Calculated properties

compound	case	theory	average transverse effective charge Z*T of Fe [e]	average transverse effective charge Z*T of Hf [e]	average transverse effective charge Z*T of O [e]
vacancy-compensated Fe-doped HfO2 (monoclinic, P21/c) with 12.5% Fe on cation sites and 3.12% vacancies on O sites	stress-free, one quasi-random Hf28Fe4O62 cell	r²SCAN+rVV10	3.65	5.13	-2.55